Calculated properties

When Cu2Ge2AsP3 (C2) (at a temperature of 300 K) is calculated with r2SCAN (remark: metallic, and in good metals electrons carry most of the heat; the lattice part leaves out scattering by electrons, so may be too high), the lattice contribution to the thermal conductivity along a within one grain of size 100 nm is 7.3 W m-1 K-1, the lattice contribution to the thermal conductivity along b within one grain of size 100 nm is 5.6 W m-1 K-1 and the lattice thermal conductivity along the c axis within a single 100 nm grain is 7.0 W m-1 K-1.

We ran r2SCAN with spin–orbit coupling on p-type conduction in YPSe4 (P-1) and found that its Seebeck coefficient at 600 K and a carrier concentration of 1e+18 cm⁻³ is 710 μV/K, its Seebeck coefficient at 600 K and a carrier concentration of 1e+19 cm⁻³ is 512 μV/K, its Seebeck coefficient at 600 K and a carrier concentration of 1e+20 cm⁻³ is 314 μV/K and its Seebeck coefficient at 600 K and a carrier concentration of 1e+21 cm⁻³ is 124 μV/K.

When KAl2(PO4)2F·4H2O (Pba2) is calculated with r2SCAN and r2SCAN+rVV10 (remark: signs depend on the cell's orientation), the ionic contribution to the clamped EO tensor element r42 is -1.72 pm/V, the ionic contribution to the clamped EO tensor element r51 is -1.00 pm/V, the ionic contribution to the clamped EO tensor element r13 is -0.89 pm/V, the ionic contribution to the clamped EO tensor element r23 is -0.69 pm/V and the ionic contribution to the clamped EO tensor element r33 is -0.42 pm/V.

We ran r2SCAN on Nd2HgO4 (C2/m) and found that its percent change in lattice parameter a per 1% change in volume is 0.26, its percent change in lattice parameter b per 1% change in volume is 0.41 and its percent expansion of the c axis for 1% volume expansion is 0.12.

When pentlandite-type Co8RuS8 is calculated with r2SCAN, the mean on-site interatomic force constant (IFC) for Co is 226 N/m, the mean on-site interatomic force constant (IFC) for Ru is 239 N/m and the mean on-site interatomic force constant (IFC) for S is 225 N/m.

We ran r2SCAN and r2SCAN+rVV10 on Ag2TeSe2S (Cc) and found that its low-frequency dielectric constant is 21.1.

When LaZn3N3 (P63/mmc) is calculated with r2SCAN, the frequency of the highest phonon mode is 663 cm⁻¹, the average phonon frequency ⟨ω⟩ is 271 cm⁻¹, the Debye characteristic temperature from the first moment of the phonon spectrum is 520 K, the largest frequency gap in the phonon band structure is 52 cm⁻¹, the ZPE is 50.4 meV per atom and the specific heat at constant volume at 298 K is 0.391 J/(g K).

When Al 2p3/2 core-level photoemission in Al2WO6 (P4_2/mnm) is calculated with HSE06, the core-level-to-VBM binding energy difference is 71.49 eV.